Compound	Space group	Functional	Remark	Formation energy [eV atom⁻¹]
InZr2Te3	P-3m1, trigonal	LDA	-	-0.6
BiNaO2	P63/mmc, hexagonal	PBEsol	doubtful: it includes the strain energy of another functional's geometry	-1.2
Fe4TaHf	P63mc, hexagonal	LAK	doubtful: it includes the strain energy of another functional's geometry	0.0
Sr3SiS	P3m1, trigonal	revPBE	-	-0.9
WNb	Pm-3m, cubic	PBE	-	0.0
NiFeCd2O5	Ima2, orthorhombic	PBE+U	-	-1.3
Mo2NbZrSi4	Pmmm, orthorhombic	LDA	doubtful: it includes the strain energy of another functional's geometry	-0.3
YIn2GaN4	Pmm2	r2SCAN	doubtful: it includes the strain energy of another functional's geometry	-0.4